First-principles data

amorphous Al2O3 with 7.2×10¹⁴ OH/cm², tetrakis(dimethylamido)hafnium adsorbed on a full inhibitor layer of acetylacetone (enol) (bound by Hacac + OH* → C5H7O2* + H2O; 3.6 per nm²), 10 Pa gas pressure, 1.11 nm² cell
functional: transition-state theory on HSE06-D3(BJ)//r2SCAN+rVV10
remark: not checked against measurements; one patch of a glass that a learned potential made; the slab has a lower form; with estimated vibrations
log10(equilibrium coverage) of the molecularly adsorbed species at 250 °C, as a fraction of sites and with reactions neglected: -12.2

SnO2:Mo (P42/mnm, 6.25% of the Sn sublattice, [Mo] = 1.7×10²¹ cm⁻³), periodic dopants in charge state q = 0, undoped lattice parameters from r2SCAN, w/o SOC
functional: LAK on r2SCAN geometries
remark: not checked against measurements
calculated mean energy of the second-lowest majority-spin impurity band in the gap (above the valence band edge): 2.11 eV
calculated bottom of the second-lowest majority-spin impurity band in the gap (above the valence band edge): 2.07 eV
calculated top of the second-lowest majority-spin impurity band in the gap (above the valence band edge): 2.16 eV
filling of the second-lowest majority-spin impurity band in the gap: 100 %
share on Mo of the second-lowest majority-spin impurity band in the gap: 71 %
projection of the second-lowest majority-spin in-gap impurity band onto the atoms adjacent to Mo: 19 %

Co native oxide surface model: wurtzite CoO(0001), 5.7 OH/nm², all bridging, MoO2Cl2 adsorbed, 10 Pa gas pressure, 1.40 nm² cell
functional: transition-state theory on r2SCAN+rVV10
remark: not checked against measurements; includes a rearrangement of the surface
log10(equilibrium coverage) of the molecularly adsorbed species at 250 °C, as a fraction of sites and with reactions neglected: 0.0

Te-doped antipolar orthorhombic Pbca HfO2 with 12.5% of the cation sites occupied by Te, zero pressure, one Hf28Te4O64 SQS
functional: HSE06 on r2SCAN+rVV10 geometries
remark: not checked against measurements
calculated bandgap (counting any defect levels): 4.34 eV

bare W(110), reaction Hf(NMe2)4 → Hf(NMe2)3* + NMe2* (Hf(NMe2)4 = tetrakis(dimethylamido)hafnium) at a full inhibitor layer of ethanol (bound by EtOH → C2H5O* + ½ H2; 6.7 per nm²), less one molecule per cell,, 1.48 nm² cell
functional: r2SCAN+rVV10
remark: not checked against measurements; from a constrained structure, not a true saddle; the reference layer relaxed to a lower form
apparent activation energy relative to the separated reactants: 2.21 eV
activation barrier relative to the adsorbed state: 2.92 eV
transition-state destabilization by the inhibitor (positive if raised), inhibited minus uninhibited surface at their respective best sites: 5.79 eV

formation of NH2* and HI* from NH3* and I* on Al-terminated γ-TiAl(110)
functional: harmonic transition-state theory on rev-vdW-DF2
remark: this method missed its lab check on barriers; only an estimate, as no saddle converged
log10 of the reverse rate coefficient in s⁻¹ per surface site at 300 °C, for unit coverages of the reacting species: 8.2

amorphous-phase InGaZnO4, O atom (neighbours Ga at 1.93 Å (which has 4 O), Zn at 1.98 Å (5 O), Zn at 2.14 Å (4 O), In at 2.15 Å (6 O)), quenched, defect-free, sample ID 3, 1 eV broadening applied, energy calibrant: measured ZnO peak
functional: r2SCAN with a full core hole
remark: not checked against measurements; a learned potential made the glass
O K-edge σ_abs at peak 1 of 3: 1.64 Mb
O K-edge absorption cross section at the 2nd of 3 peaks: 0.71 Mb
O K-edge XANES intensity at the top of peak 3 of 3 (as a cross section): 0.42 Mb

c-Si, (Zn_Si–C_i) defect complex, charge -1, spin 1/2, about C2v symmetry, nucleus: Si with 4 Si at 2.36 to 2.37 Å, 4.99 Å from the atom with the most spin, mean of 4 alike
functional: PBEsol on HSE06 geometries
remark: a lower, rearranged state exists
Voronoi atomic spin population ρ: 0.003 electrons

Pca2_1 ZrO2 (010) slab in vacuum (4 cation layers), polar direction c, at the film's own equilibrium in-plane lattice, areas of the bulk-truncated cell, no surface passivation
functional: r2SCAN+rVV10
remark: not checked against measurements
out-of-plane distance between metal-ion layers 1 and 2, numbered from each free surface and averaged over the two: 2.257 Å
out-of-plane distance between metal-ion layers 2 and 3, numbered from each free surface and averaged over the two: 2.716 Å

single hafnium atom substituted into the rhodium lattice 2.2 Å beneath the (111) face
functional: rev-vdW-DF2
remark: this method missed its lab check on pure metals
E_sub (Hf replacing Rh, solid Hf and Rh as references): -2.98 eV
E_seg (vs. equivalent site 4.3 Å deep, negative when this site is preferred): -0.56 eV

Ir (space group Fm-3m, cubic), N_i defect
functional: RPBE
remark: not checked against measurements
formation energy relative to the most stable N site: 0.00 eV

purple plague (AuAl2), cell and coordinates from the r²SCAN meta-GGA
functional: LAK + Boltzmann transport with a constant mean free path
remark: the same calculation in r2SCAN missed its lab check
apparent carrier density 1/(e·abs(⟨RH⟩)) at 295 K: 3.17 ×10²² cm⁻³
Hall mobility per nm of mean free path at 295 K: 1.93 cm²/Vs

cubic GaAs, Si_As defect, 1E20 defects/cc, defect charge -1, free-carrier scattering off
functional: r2SCAN + T-matrix and Boltzmann transport
remark: this method missed its lab check on dopants that give free carriers; the defect's scattering is probably a little low
lattice thermal conductivity at 300 K with defect scattering from force-constant changes only: 40.1 W m⁻¹ K⁻¹

CH3C(CH)(CH3)NH2* → CH3C(CH)CH3* + NH2* on Cu(111)
functional: harmonic transition-state theory on r2SCAN+rVV10//rev-vdW-DF2
remark: the same calculation in rev-vdW-DF2 missed its lab check on barriers
lg(k_fwd/s⁻¹) at 200 °C: 1.8
lg(k_fwd/s⁻¹) at 300 °C: 3.9
lg(k_fwd/s⁻¹) at 400 °C: 5.4
log10 of the reverse rate coefficient in s⁻¹ per surface site at 300 °C, for unit coverages of the reacting species: 2.3

the gas-phase reaction SiH2(NMe2)2 + HF → SiH2F(NMe2) + HNMe2
functional: transition-state theory on CCSD(T)//PBE0-D3(BJ)
remark: not checked against measurements; the barrier from the reactants' complex may be much higher
log10 of the effective first-order rate constant in s⁻¹ for 100 Pa of coreactant at 200 °C: 0.9
log10 of the effective first-order rate constant in s⁻¹ for 100 Pa of coreactant at 300 °C: 1.1
log10 of the effective first-order rate constant in s⁻¹ for 100 Pa of coreactant at 400 °C: 1.3

Co(0001): cyclo[CH2CH2CH2CH2CH2CH2]* → cyclo[CH2CH2CH2CH2CH2CH]* + H*
functional: rev-vdW-DF2
remark: this method missed its lab check
activation barrier relative to the adsorbed reactant: 0.83 eV
transition-state level on the energy profile, with the gas-phase reactant as zero: 0.25 eV

rutile SnO2, C_O defect, q = -1, S = 1/2, approximately C_2v symmetry
functional: PBEsol on HSE06 geometries
total spin-up minus spin-down population of the C atoms: 0.84 electrons
total spin-up minus spin-down population of the O atoms: 0.14 electrons
total spin-up minus spin-down population of the Sn atoms: 0.01 electrons

GaCl3 adsorbed on amorphous SiO2 with 4.1 OH per nm², coverage 0.69 per nm², intact
functional: rev-vdW-DF2//r2SCAN+rVV10
remark: the same calculation in r2SCAN+rVV10 missed its lab check; one small patch, and a learned potential made the glass; counts from the monomer, though the vapour can be largely dimers; the surface is metastable, as it has a lower form
ΔE_ads (negative means binding): -1.14 eV

one Co atom coadsorbed with 0.25 monolayer of S on Ru(0001)
functional: transition-state theory on PBEsol with r2SCAN+rVV10's prefactor
remark: not checked against measurements; the added element's arrangement is assumed
Γ_hop per path in the easiest direction at 25 °C: 460000 s⁻¹
Γ_hop per path in the easiest direction at 100 °C: 1.1e+07 s⁻¹
Γ_hop per path in the easiest direction at 250 °C: 4.1e+08 s⁻¹
Γ_hop per path in the easiest direction at 400 °C: 3e+09 s⁻¹

Li2AgIn (space group F-43m)
functional: r2SCAN + Boltzmann transport with electron-phonon scattering
remark: this method missed its lab check
resistivity due to electron-phonon scattering at 295 K: 7.86 uOhm cm
electron mean free path λ at 295 K, from the ρλ product and the phonon-limited resistivity: 12.4 nm

reaction Al(EtCp)Cl2* → AlCl2* + (EtCp)* on Al/Ni-terminated NiAl(110)
functional: rev-vdW-DF2
remark: this method missed its lab check; the saddle has no imaginary mode on a rigid slab
activation barrier relative to the adsorbed reactant: 0.34 eV
transition-state level on the energy profile, with the gas-phase reactant as zero: -1.39 eV

Ta_2 cluster on the clean m-HfO2(-111) surface, minimum-energy piled-up or vertical arrangement
functional: r2SCAN+rVV10
remark: the heaped form may be barely stable, or a saddle
shortest Ta-Ta bond length in the cluster: 2.34 Å
closest contact with a surface O atom: 2.19 Å
net Bader charge of the cluster: 0.55 e
total Hirshfeld spin moment of the cluster: 0.6 μB
E_adh, frozen free-cluster reference (positive = bound): 2.98 eV

Mo_i in amorphous Si2N2O, charge +2, Fermi level at the gap centre, ⟨lowest-energy site⟩ averaged over the simulation cells
functional: HSE06 on r2SCAN geometries
remark: not checked against measurements; a learned potential made the glass; the guest binds to a flaw of the glass in some cells
E_sol (ref. free Mo atom): -1.42 eV

NH adsorbed on the N/Ti termination of TiN(100)
functional: optB88-vdW//rev-vdW-DF2
remark: the same calculation in rev-vdW-DF2 missed its lab check
formation energy (reference species: NH3(g), H2(g)): 0.45 eV

beta-Si3N4 (space group P63/m), interstitial Au, charge -1, atom: Si with 4 N at 1.73 to 1.74 Å, 4.0 Å from the defect
functional: PBEsol ΔSCF on r2SCAN geometries
remark: such values missed their lab check; the frozen core may make Si's shifts 10 to 20% too large
Si 2p core-level shift relative to the perfect crystal: -0.42 eV

wurtzite Al0.67Sc0.33N with Ga on 8.33% of the cation sites, (0001) film at +2% biaxial strain, one quasi-random Al28Sc16Ga4N48 cell, single domain
functional: r2SCAN
remark: not checked against measurements
second-order elastic constant C11: 291 GPa
second-order elastic constant C12: 134 GPa
second-order elastic constant C13: 126 GPa
second-order elastic constant C33: 170 GPa
second-order elastic constant C44: 113 GPa

an extra C atom in amorphous WSi2, in one cell, at the most stable site, with nearby atoms Si 1.96, W 2.07, W 2.09, W 2.11, W 2.11 Å away
functional: r2SCAN
remark: a learned potential made the glass
lowest of the three local vibrational mode (LVM) frequencies of C in the frozen host: 598 cm-1
intermediate of the three vibrational eigenfrequencies of the C atom in a static host: 650 cm-1
wavenumber of the highest of three localised carbon modes in a rigid host: 730 cm-1

MoAl5 (space group P6322, hexagonal), cell and coordinates from the r²SCAN meta-GGA
functional: LAK
a-axis ρ₀λ figure of merit in the constant-mean-free-path approximation: 23.7 ×10⁻¹⁶ Ω m²
(ρ₀λ)_c, constant mean free path: 28.7 ×10⁻¹⁶ Ω m²
resistivity times electron mean free path (same λ for all states, from the directional mean of the conductivity): 25.2 ×10⁻¹⁶ Ω m²

gaseous TiHF2, name: difluorohydridotitanium
functional: ωB97X-D3(BJ)
harmonic vibrational wavenumber (mode 1 of 6, in increasing order): 158 cm-1
harmonic vibrational wavenumber (mode 2 of 6, in increasing order): 190 cm-1
harmonic vibrational wavenumber (mode 3 of 6, in increasing order): 528 cm-1
harmonic vibrational wavenumber (mode 4 of 6, in increasing order): 696 cm-1
harmonic vibrational wavenumber (mode 5 of 6, in increasing order): 780 cm-1
harmonic vibrational wavenumber (mode 6 of 6, in increasing order): 1729 cm-1

hydrogen transfer from adsorbed Ta(NH3)F to the N-terminated ε-TaN(10-11) surface to form adsorbed Ta(NH2)F
functional: harmonic transition-state theory on r2SCAN+rVV10//rev-vdW-DF2
remark: the same calculation in rev-vdW-DF2 missed its lab check on barriers
lg(k_fwd/s⁻¹) at 200 °C: 7.5
lg(k_fwd/s⁻¹) at 300 °C: 8.3
lg(k_fwd/s⁻¹) at 400 °C: 8.9
log10 of the reverse rate coefficient in s⁻¹ per surface site at 300 °C, for unit coverages of the reacting species: -6.2

YNiP (space group P63/mmc, hexagonal), cell and coordinates from the r²SCAN meta-GGA
functional: PBEsol
ballistic conductance per unit area across the (0001) plane: 0.389 ×10¹⁵ S/m²
ballistic conductance per unit area across the (10-10) plane: 0.495 ×10¹⁵ S/m²
ballistic conductance per unit area across the (11-20) plane: 0.494 ×10¹⁵ S/m²
ballistic conductance per unit area across the (10-11) plane: 0.491 ×10¹⁵ S/m²

Si-terminated fluorite CoSi2(111) with 6.8 N atoms per nm², deposited at random and annealed, mean of 2 samples, cut with its top layer 0.77 Å above the next (Co) layer, 147 Å² surface cell
functional: r2SCAN
remark: some of the deposited atoms didn't stay
mean interatomic distance of bonded Co–N pairs linking added atoms and substrate: 2.06 Å
mean interatomic distance of bonded Si–N pairs linking added atoms and substrate: 1.79 Å